Computed values

Crystal, Symmetry, Theory, Result
ZrPtGa2, "Cmcm, #63", DFT (r2SCAN), Ga quadrupolar coupling magnitude 11.6 MHz; highest Ga NQR frequency 5.97 MHz
C2H12FFeN6O8S2, "C2/c, #15", r2SCAN+rVV10, S quadrupolar coupling magnitude 4.72 MHz; highest S NQR frequency 2.72 MHz; electric field gradient (EFG) V_zz at fluorine nuclei 8.41 ×10²¹ V/m²; EFG asymmetry parameter η at the F site 0.45
LaEuPt2, "Amm2, #38", DFT (r2SCAN), Eu quadrupolar coupling magnitude 25.8 MHz; highest Eu NQR frequency 7.13 MHz
Cu4ScS4, I-42m, DFT (r2SCAN), S quadrupolar coupling magnitude 4.21 MHz; highest S NQR frequency 2.11 MHz
V3ZnN, "Cmcm, #63", DFT (r2SCAN), N quadrupolar coupling magnitude 0.295 MHz; highest N NQR frequency 0.245 MHz
Ba4GeBi, "C2/c, #15", DFT (r2SCAN), Bi quadrupolar coupling magnitude 169 MHz; highest Bi NQR frequency 27.6 MHz
SrRhRuO6, "P312, #149", DFT (r2SCAN), O quadrupolar coupling magnitude 3.33 MHz; highest O NQR frequency 0.926 MHz
RbCrF6, R-3, r2SCAN+U, Cr quadrupolar coupling magnitude 45.4 MHz; highest Cr NQR frequency 22.7 MHz; electric field gradient (EFG) V_zz at fluorine nuclei 9.67 ×10²¹ V/m²; EFG asymmetry parameter η at the F site 0.47
Ca2EuV2O8, R-3m, DFT (r2SCAN), Eu quadrupolar coupling magnitude 603 MHz; highest Eu NQR frequency 181 MHz; electric field gradient (EFG) V_zz at vanadium nuclei -0.90 ×10²¹ V/m²; EFG asymmetry parameter η at the V site 0.00; V quadrupolar coupling magnitude 1.13 MHz; highest V NQR frequency 0.241 MHz
LaRhPdIn2, "P4/nmm, #129", DFT (r2SCAN), Pd quadrupolar coupling magnitude 17.8 MHz; highest Pd NQR frequency 5.34 MHz; electric field gradient (EFG) V_zz at rhodium nuclei 3.66 ×10²¹ V/m²; EFG asymmetry parameter η at the Rh site 0.00
BaCaFe4O8, P-31m, r2SCAN+U, Ca quadrupolar coupling magnitude 2.20 MHz; highest Ca NQR frequency 0.471 MHz; electric field gradient (EFG) V_zz at iron nuclei 1.45 ×10²¹ V/m²; EFG asymmetry parameter η at the Fe site 0.00
Ba6As2NBr3, "C2/m, #12", r2SCAN+rVV10, N quadrupolar coupling magnitude 0.239 MHz; highest N NQR frequency 0.209 MHz